Computed values

formula & system & method & remark & net Mo growth per cycle (400 °C) [atoms/nm²] \\
\hline
thermal ALD of Mo on Mo(321) using MoF$_{6}$ and Si$_{2}$H$_{6}$ & doses: 10 Pa for 2 s then 100 Pa for 10 s, with 5 s purges & a mean-field microkinetic model on RPBE//rev-vdW-DF2 (worse than guessing on published processes) & this model missed its lab check; every site acts as a step edge in the model; some by-products' volatility is assumed; etching; that may be false, as this functional puts deposition too far uphill; etching may be this functional's error & -48000 \\